DFT results

| Crystal | System | Functional | Remark | Result |
|---|---|---|---|---|
| Ta at the Σ3(110) twist GB in bcc Mo | on Mo sites, solute coverage 1.19 atoms/nm² | LAK + Landauer transport | the same calculation in r2SCAN missed its lab check on pure metals' clean boundaries; the solute hardly binds there; the solute's site lies off the boundary plane; may not be converged | RA_doped − RA_clean 0.028 fΩ m²; AR 0.820 fΩ m²; mean electron reflection probability 47.7 %; G/A (Landauer) 0.5818 ×10¹⁵ S/m² |
| interstitial C at the (10 -9 -1 7)/(5 -11 6 7) asymmetric grain boundary (22°) of hcp Ru | site at rank 3 of 101 in descending stability according to a machine-learned interatomic potential, solute atoms per area 0.84 nm⁻² | LAK + Landauer transport | the same calculation in r2SCAN missed its lab check on pure metals' clean boundaries | RA_doped − RA_clean -0.015 fΩ m²; AR 0.649 fΩ m²; mean electron reflection probability for incidence from the (10 -9 -1 7) grain 50.2 %; mean electron reflection probability for incidence from the (5 -11 6 7) grain 51.4 %; G/A (Landauer) 0.7831 ×10¹⁵ S/m² |
| H at the Σ = 9 (221)[1-10] symmetric tilt grain boundary in fcc Cu | interstitial, 5.21 solute atoms/nm² | r2SCAN + Landauer transport | this method missed its lab check on pure metals' clean boundaries | RA_doped − RA_clean 0.134 fΩ m²; AR 0.382 fΩ m²; mean electron reflection probability 30.3 %; G/A (Landauer) 0.7935 ×10¹⁵ S/m² |